Simulation summary

PET-MAD, on structures that it relaxed and DFT didn't gives ZnBa₄O(110) in Cmcm, #63 (remark: on (110), N next to Ba, H to Ba and Zn) a NH₃ dissociation final-state energy EFS (adjacent fragments, ML potential energies and geometries) of -1.52 eV.